Calculations on Cs$_{2}$LiBiF$_{6}$ (No. 225) with HSE06 yield a calculated smallest direct gap of 6.82 eV, a density of 5.45 g/cm³ and a formation energy ΔE$_{cp}$ relative to the most competing phases of 45 meV/atom.
With HSE06, we obtain for Sr$_{2}$H$_{2}$(BH$_{4}$)I (No. 160) a calculated smallest direct gap of 4.74 eV.